First-principles data

Task: estimate the r2SCAN+D3(BJ) result for Te2Se (P63mc) (started as Cmc21).
Answer: energy relative to the P63mc structure 0.00 meV/atom

Task: estimate the PBEsol+D3(BJ) result for monoclinic indium selenobromide (P21/m, #11) (remark: doubtful: it includes the strain energy of another functional's geometry).
Answer: energy relative to the P63mc structure 7.21 meV/atom

Q: What does SevenNet-l3i5 (machine-learned potential) give for tetragonal CaAgAs (calcium silver arsenide) (I41md, #109)?
A: The energy relative to the P63mc structure is 89.40 meV/atom.

Task: estimate the DFT-LDA result for zinc-blende ZnS (remark: doubtful: it includes the strain energy of another functional's geometry).
Answer: energy relative to the P63mc structure -3.67 meV/atom